| Compound | Space group | Method | Result |
|---|---|---|---|
| K3PaV2O8 | C2/m | r2SCAN | electron density of states mass 4.1 m_e; effective density of conduction states at 300 K 2.1e+20 per cm³; distance to the next conduction band of its spin 0.02 eV; hole mass 12 m_e; hole density of states mass 9.7 m_e; effective density of valence states at 300 K 7.6e+20 per cm³ |
| HgCuKS2 | P2/c | r2SCAN+rVV10 | electron density of states mass 0.55 m_e; effective density of conduction states at 300 K 1e+19 per cm³; distance to the next conduction band 0.13 eV; hole mass 1.1 m_e; hole density of states mass 1.1 m_e; effective density of valence states at 300 K 3.1e+19 per cm³ |
| Y2H2IBr3 | P3m1 | r2SCAN+rVV10 | electron density of states mass 4.6 m_e; effective density of conduction states at 300 K 2.5e+20 per cm³; distance to the next conduction band 0.07 eV; hole mass 2.0 m_e; hole density of states mass 4.4 m_e; effective density of valence states at 300 K 2.3e+20 per cm³ |
| ZrCe2Ca3P6 | C2/m | r2SCAN | electron density of states mass 2.3 m_e; effective density of conduction states at 300 K 8.8e+19 per cm³; distance to the next conduction band 0.01 eV; hole mass 0.94 m_e; hole density of states mass 1.5 m_e; effective density of valence states at 300 K 4.6e+19 per cm³ |
| Mg2La3Sb3O14 | R-3m | r2SCAN | electron density of states mass 0.43 m_e; effective density of conduction states at 300 K 7.1e+18 per cm³; distance to the next conduction band 1.47 eV; hole mass 3.6 m_e; hole density of states mass 9.2 m_e; effective density of valence states at 300 K 7e+20 per cm³ |
| La8Ga2Ti2O19 | Pm | r2SCAN | electron density of states mass 2.1 m_e; effective density of conduction states at 300 K 7.7e+19 per cm³; distance to the next conduction band 0.56 eV; hole mass 13 m_e; hole density of states mass 16 m_e; effective density of valence states at 300 K 1.5e+21 per cm³ |
| VTa9O25 | I-4 | r2SCAN | electron density of states mass 4.1 m_e; effective density of conduction states at 300 K 2.1e+20 per cm³; distance to the next conduction band 0.19 eV; hole mass 6.7 m_e; hole density of states mass 6.1 m_e; effective density of valence states at 300 K 3.7e+20 per cm³ |
| Fe2RbCsSe4 | C2 | r2SCAN+rVV10 | electron density of states mass 4.6 m_e; effective density of conduction states at 300 K 2.5e+20 per cm³; distance to the next conduction band of its spin 0.02 eV; distance to the conduction bottom of the other spin 0.00 eV; hole mass 1.1 m_e; hole density of states mass 1.2 m_e |
| PuBiTl2S4 | P2/m | r2SCAN+rVV10 | electron density of states mass 0.45 m_e; effective density of conduction states at 300 K 7.5e+18 per cm³; distance to the next conduction band of its spin 0.27 eV; hole density of states mass 24 m_e; effective density of valence states at 300 K 3e+21 per cm³; distance to the next valence band of its spin 0.00 eV |
| copper chromate | Imma | r2SCAN+rVV10 | electron density of states mass 8.7 m_e; effective density of conduction states at 300 K 6.4e+20 per cm³; distance to the next conduction band of its spin 0.04 eV; hole mass 3.8 m_e; hole density of states mass 3.2 m_e; effective density of valence states at 300 K 1.4e+20 per cm³ |
| SmNaP4O12 | P21/c | r2SCAN | electron density of states mass 0.59 m_e; effective density of conduction states at 300 K 1.1e+19 per cm³; distance to the next conduction band 0.37 eV; hole mass 8.7 m_e; hole density of states mass 10 m_e; effective density of valence states at 300 K 8.4e+20 per cm³ |
| K2CuCdF6 | P4/mmm | r2SCAN | electron density of states mass 20 m_e; effective density of conduction states at 300 K 2.3e+21 per cm³; distance to the next conduction band of its spin 1.83 eV; hole mass 2.2 m_e; hole density of states mass 2.9 m_e; effective density of valence states at 300 K 1.2e+20 per cm³ |